Q: What does PBE give for neutral antisite cadmium on the selenium sublattice (next to 3 Cd and 1 Zn) in Cd3 Se2 Te2 Zn1 [P3m1, trigonal] (relative to the pure elements, supercell of 32 atoms) (remark: doubtful)?
A: The formation energy E_f is 3.1 eV.

Q: What does PBEsol give for a (010)-oriented surface of rubidium thallium telluride (RbTlTe) [Pnma, orthorhombic] (10.2 Å thick)?
A: The average nearest-neighbor distance is 3.240 Å, the extent of the slab's atomic coordinates along the surface normal is 7.859 Å and the minimum nearest-neighbour distance is 3.016 Å.

Q: What does LDA give for a (112̄0)-oriented surface of beryllium zinc sulfide (BeZn₂S₃) [P3m1, trigonal] (3.7 Å thick)?
A: The EA is 3.3 eV.

Task: estimate the WC result for the (11-20) surface of GaAlAs2 [P3m1] (4.0 Å film).
Answer: EA 3.6 eV

Q: What does PBE give for TaW₃Mo₂ intermetallic [Amm2, orthorhombic]?
A: The average DOS within approximately ±0.4 eV of the Fermi level is 0.461 states/eV per atom.

Task: estimate the PBE result for a neutral native palladium interstitial in palladium nickel silicide (PdNiSi₂) [P2₁/m, monoclinic] (cell size N_atoms = 32).
Answer: maximum displacement of a host atom from its unrelaxed position 2.416 Å

Q: What does PBE+D3(BJ) give for CuScAsCl [R3m]?
A: The net spin moment is 0.1 Bohr magnetons per atom.

Q: What does rev-vdW-DF2 give for cadmium cobalt chloride (CdCoCl₄) [C2/m, monoclinic]?
A: The maximum local spin moment is 2.495 Bohr magnetons.

In experiments on the (110) surface of InP (F-43m), the ionisation energy is 5.69 eV ((110) face, photothreshold).
Q: What does PBE+D4 give for a (110)-oriented surface of ZB InP (10.4 Å thick)?
A: The ionization potential (IP) is 5.3 eV.

Task: estimate the PBEsol result for a (10-10) film of Sc2Al (about 13 Å thick, with Zr for the outermost Sc).
Answer: average DOS within approximately ±0.2 eV of the Fermi level 1.286 states/eV per atom

Q: What does PBE give for a tin atom occupying an aluminum lattice site in PtCuAl₄ intermetallic [I422, tetragonal] (substituted fraction x = 1/16)?
A: The average DOS within approximately ±0.4 eV of the Fermi level is 0.365 states/eV per atom.

Task: estimate the PBE result for a (010) film of Ge1 Ni1 Pt1 Si1 (approximately 12 Å thick).
Answer: work function Φ 4.7 eV